Calculated properties

At the r²SCAN level, Ru-segregated Cu(001)/TiN(001) coincidence interface (most stable solute position, Γ = 1/0.83 atoms/nm², 13:9 interface supercell, twisted by 33.7°, TiN lattice strained 1.5% and 1.5%) (remark: an idealized interface, with no sites tried inside the TiN) shows a shortest Ru-N distance from the solute of 1.99 Å, a shortest Ru-Cu distance from the solute of 2.48 Å, a shortest Ru-Ti distance from the solute of 2.73 Å, a Bader charge of the Ru solute of -0.22 e, a Hirshfeld magnetic moment of the Ru solute of 0.00 μB and a Voronoi volume of the Ru solute of 13.1 Å³.